the reaction CCCC* → 2 C2* on Rh(111) | rev-vdW-DF2 | C···C distance in the TS, breaking bond: 2.28 Å | TS imaginary mode frequency with a frozen slab (absolute value): 227 cm⁻¹ | Bader charge on the adsorbate in the transition state (net): -1.14 e | zero-point energy contribution to the forward activation barrier: -0.06 eV